DFT results

| Compound | Space group | Case | Method | Average volume per atom [Å³ per atom] |
|---|---|---|---|---|
| trigonal Al2As5Ga4Sb | #156 | - | GFN1-xTB (tight binding) | 23.9 |
| trigonal AgCu3Ga2 | #156 | - | DFT-r2SCAN | 13.9 |
| tetragonal LuSbTe | #139 | - | DFT-HSE06 | 27.2 |
| rhombohedral B2PSb | #160 | - | MACE-MPA-0+D3(BJ) (machine-learned potential) | 14.8 |
| orthorhombic Mo3V4W | #69 | - | r2SCAN+rVV10 | 14.3 |
| MgCdZnS3 | P3m1 | -1.2% biaxial strain in the (0001) plane | DFT-r2SCAN | 22.1 |
| rhombohedral Ba2InNi2 | #166 | under 4 GPa | DFT-HSE06 | 28.9 |
| tetragonal AgCa4 | #87 | - | DFT-r2SCAN | 35.7 |